Computed values

r2SCAN, from the Fermi surface run on hexagonal Hf3GaC2 in No. 194 finished: average plasma frequency = 3.90 eV
r2SCAN+rVV10, from the Fermi surface run on orthorhombic La4P3S in No. 65 finished: average plasma frequency = 3.43 eV
r2SCAN+rVV10, from the Fermi surface run on orthorhombic Nb3C2 in No. 70 finished: average plasma frequency = 2.75 eV
r2SCAN, from the Fermi surface run on monoclinic In3Se2S2 in No. 12 finished: average plasma frequency = 3.42 eV
r2SCAN+rVV10, from the Fermi surface run on hexagonal Ba2RhCu in No. 194 finished: average plasma frequency = 2.04 eV
r2SCAN, from the Fermi surface run on beta-molybdenum monoboride finished: average plasma frequency = 6.87 eV
r2SCAN, from the Fermi surface run on Zr2Co2Pb in P4/mbm finished: average plasma frequency = 2.65 eV
r2SCAN, from the Fermi surface run on orthorhombic LaTi4N6 in No. 63 finished: average plasma frequency = 2.50 eV